Simulation summary

RuAl (Pm-3m, No. 221), complex of one Ru atom on an Al site and one Al vacancy
functional: GGA-PBEsol
remark: not checked against measurements; its lowest form is Ru vacancy plus 2 × Ru on Al's site; uses lower magnetic states in which it wasn't relaxed
binding energy (> 0 is attractive) for Ru vacancy and 2 × Ru on Al's site: 0.93 eV